Calculated properties

| Compound | Space group | Case | Functional | Remark | Result |
|---|---|---|---|---|---|
| C | Fd-3m | C vacancy at the Lomer edge dislocation, Burgers vector 1/2⟨110⟩, line along ⟨110⟩, glide plane (001), core structure: 5/7 ring, one defect per 10.1 Å of line | r2SCAN meta-GGA | the crystal between the cell's cores is strongly sheared | distance from the dislocation core center to the most stable site, q = -1 1.6 angstrom; Voronoi excess volume, before segregation, of its most favourable core site at charge -1 29.4 % |
| Au | Fm-3m, no. 225 | Au interstitial at the (1/2)⟨110⟩ dislocation of 60° character, Burgers vector b = 1/2⟨110⟩, ξ = ⟨110⟩, glide on (111), linear defect density of 1 per 8.7 Å | GGA-PBEsol | - | separation between the most favourable binding site and the centre of the dislocation core 3.5 angstrom; excess Voronoi volume of its most stable site in the clean dislocation core 1.7 % |
| CSi | F-43m, no. 216 | interstitial C at the C core of the 90° Shockley partial, Burgers vector 1/6⟨112⟩, line along ⟨110⟩, glide plane (111), core structure: glide set, with the double-period reconstruction, one defect per 12.3 Å of line | r2SCAN meta-GGA | - | distance from the dislocation core center to the most stable site, q = 0 0.3 angstrom; Voronoi excess volume, before segregation, of its most favourable core site at charge 0 -0.5 % |